DFT results

r²SCAN run on BaSnSb2S6 (#15) finished: density ρ = 3.62 g/cm³, energy relative to competing phases = 79 meV atom⁻¹, atomization energy per atom = 3.58 eV/atom
r²SCAN run on BaPt5In2 (Pnma) finished: density ρ = 13.50 g/cm³, energy relative to competing phases = 100 meV atom⁻¹, atomization energy per atom = 4.99 eV/atom, density of states at the Fermi level = 0.49 per eV per atom
r2SCAN+rVV10 run on BiRuF7 (#14) finished: density ρ = 5.86 g/cm³, energy relative to competing phases = 0 meV atom⁻¹, atomization energy per atom = 3.99 eV/atom
r²SCAN run on RuRe2O6 (P42/mnm) finished: density ρ = 9.86 g/cm³, energy relative to competing phases = 112 meV atom⁻¹, atomization energy per atom = 5.73 eV/atom, density of states at the Fermi level = 0.29 per eV per atom
r2SCAN+rVV10 run on Pt2In2Te5 (#139) finished: density ρ = 8.34 g/cm³, energy relative to competing phases = 332 meV atom⁻¹, atomization energy per atom = 3.46 eV/atom, density of states at the Fermi level = 0.36 per eV per atom
r2SCAN+U run on V3O4 (#2) finished: density ρ = 4.92 g/cm³, energy relative to competing phases = 22 meV atom⁻¹, density of states at the Fermi level = 0.05 per eV per atom
r2SCAN+U run on Sc2TiO5 (Cmc21) finished: density ρ = 3.62 g/cm³
r2SCAN+U+rVV10 run on Mn2WO7 (C2/m) finished: density ρ = 5.63 g/cm³, energy relative to competing phases = 69 meV atom⁻¹
r²SCAN run on ScIn4N5 (#6) finished: density ρ = 6.48 g/cm³, energy relative to competing phases = 79 meV atom⁻¹, atomization energy per atom = 4.19 eV/atom, density of states at the Fermi level = 0.01 per eV per atom
r2SCAN+rVV10 run on ZnSbCl7 (#14) finished: density ρ = 3.05 g/cm³, energy relative to competing phases = 7 meV atom⁻¹, atomization energy per atom = 2.59 eV/atom
r2SCAN+rVV10 run on Si2Se3 (#1) finished: density ρ = 3.48 g/cm³, energy relative to competing phases = 19 meV atom⁻¹, atomization energy per atom = 3.98 eV/atom
r2SCAN+rVV10 run on Li8Tl4Bi3Sb (#164) finished: density ρ = 7.51 g/cm³, energy relative to competing phases = 44 meV atom⁻¹, atomization energy per atom = 2.46 eV/atom, density of states at the Fermi level = 0.01 per eV per atom
r2SCAN+rVV10 run on CuSbSe2 (copper antimony diselenide) (#6) finished: density ρ = 5.77 g/cm³, atomization energy per atom = 3.25 eV/atom
r2SCAN+rVV10 run on ZrRuF8 (#66) finished: density ρ = 4.10 g/cm³, energy relative to competing phases = 37 meV atom⁻¹, atomization energy per atom = 4.96 eV/atom
r²SCAN run on Ir(NO2)3 (R3) finished: density ρ = 4.77 g/cm³, energy relative to competing phases = 56 meV atom⁻¹, atomization energy per atom = 4.16 eV/atom
r2SCAN+rVV10 run on Bi2TaO5 (#14) finished: density ρ = 9.34 g/cm³, energy relative to competing phases = 118 meV atom⁻¹, atomization energy per atom = 5.49 eV/atom
r2SCAN+U run on CaMgO2 (calcium magnesium oxide) (#15) finished: density ρ = 3.43 g/cm³
r2SCAN+rVV10 run on HgGeSb2 (#65) finished: density ρ = 6.52 g/cm³, energy relative to competing phases = 192 meV atom⁻¹, atomization energy per atom = 2.41 eV/atom, density of states at the Fermi level = 0.15 per eV per atom
r²SCAN run on YIrW3O12 (R-3) finished: density ρ = 5.09 g/cm³, energy relative to competing phases = 73 meV atom⁻¹, atomization energy per atom = 6.37 eV/atom
r²SCAN run on V8Ru16ZnGe7 (#225) finished: density ρ = 10.10 g/cm³, energy relative to competing phases = -21 meV atom⁻¹, atomization energy per atom = 5.64 eV/atom, density of states at the Fermi level = 0.47 per eV per atom
r2SCAN+rVV10 run on TiMn3RuP4 (C2/m) finished: density ρ = 5.66 g/cm³, energy relative to competing phases = 108 meV atom⁻¹, atomization energy per atom = 4.71 eV/atom, density of states at the Fermi level = 0.37 per eV per atom
r2SCAN+rVV10 run on AlCrO4F (#58) finished: density ρ = 2.69 g/cm³, energy relative to competing phases = 9 meV atom⁻¹, atomization energy per atom = 5.33 eV/atom
r²SCAN run on Al2RhSe5 (#12) finished: density ρ = 5.15 g/cm³, energy relative to competing phases = 30 meV atom⁻¹, atomization energy per atom = 3.95 eV/atom
r²SCAN run on Mn2Fe2Co (I4/mmm) finished: density ρ = 7.53 g/cm³, atomization energy per atom = 4.16 eV/atom, density of states at the Fermi level = 0.405 per eV per atom
r²SCAN run on Ba2In2SnN4 (#166) finished: density ρ = 7.13 g/cm³, energy relative to competing phases = 232 meV atom⁻¹, atomization energy per atom = 3.74 eV/atom
r²SCAN run on Pd5Si2F2 (#2) finished: density ρ = 7.99 g/cm³, energy relative to competing phases = 64 meV atom⁻¹, atomization energy per atom = 4.79 eV/atom, density of states at the Fermi level = 0.27 per eV per atom
r²SCAN run on Y7Ge (P21/c) finished: density ρ = 4.58 g/cm³, energy relative to competing phases = 42 meV atom⁻¹, atomization energy per atom = 4.36 eV/atom, density of states at the Fermi level = 0.64 per eV per atom
r²SCAN run on NbPO5 (niobium oxyphosphate) (#77) finished: density ρ = 4.57 g/cm³, atomization energy per atom = 5.83 eV/atom
r2SCAN+U run on Ca4V3O7 (#148) finished: density ρ = 4.23 g/cm³, energy relative to competing phases = 34 meV atom⁻¹
r²SCAN run on ScGeNbO6 (Pnc2) finished: density ρ = 5.23 g/cm³, energy relative to competing phases = 51 meV atom⁻¹, atomization energy per atom = 6.28 eV/atom
r2SCAN+rVV10 run on Ca2Bi2SiO4(PO4)2 (#1) finished: density ρ = 4.87 g/cm³, energy relative to competing phases = 108 meV atom⁻¹, atomization energy per atom = 5.47 eV/atom
r²SCAN run on HfNb2S (#129) finished: density ρ = 8.96 g/cm³, atomization energy per atom = 6.32 eV/atom, density of states at the Fermi level = 0.72 per eV per atom